Nb4Mn2Ir4NiPtAl4 in I-42m by HSE06 → calculated bandgap 0.00 eV
CaMn2O8 in P-3m1 by PBEsol → calculated bandgap 1.69 eV
C5N4 in R3c by vdW-DF-C09 → calculated bandgap 6.04 eV
K3NaNb4O12 in Im-3m, -3.6% biaxial strain in the (111) plane by MVS → calculated bandgap 2.06 eV